Calculated properties

crystal	symmetry	method	signed spin polarisation of the current (majority +, minority −) [%]	lowest Drude plasma frequency in any crystal direction [eV]	intraband plasma frequency maximised over crystal directions [eV]	electron mean free path–resistivity product λρ_0 [10⁻¹⁶ Ω m²]	(ρλ)_min (best transport axis) [10⁻¹⁶ Ω m²]	product of bulk resistivity and mean free path along the least favourable axis [10⁻¹⁶ Ω m²]
LaPrAl	P6₃/mmc	r2SCAN meta-GGA	0.00	2.88	4.06	16.1	10.7	21.6
Mn₃Co₄Al	Im3̄m	r2SCAN meta-GGA	88	4.04	4.04	12.0	12.0	12.0
Y₂Rh₂Al	Immm	r2SCAN meta-GGA	0.00	2.47	5.05	18.8	11.3	32.8
orthorhombic TiNiSi	Pnma	r2SCAN meta-GGA	0.00	0.88	1.23	110.9	81.3	138.8
L10 FeNi	P4/mmm	r2SCAN meta-GGA	38	7.18	7.52	6.5	6.1	7.4
Sc₃PtCu₂	P3̄m1	r2SCAN meta-GGA	0.00	4.17	4.25	12.7	12.4	12.9
TmCuAl	P6̄2m	r2SCAN meta-GGA	0.00	3.83	4.77	13.8	10.8	16.1
MnFe2Co3	P4/mmm	r2SCAN meta-GGA	99	4.57	5.04	19.2	17.8	20.0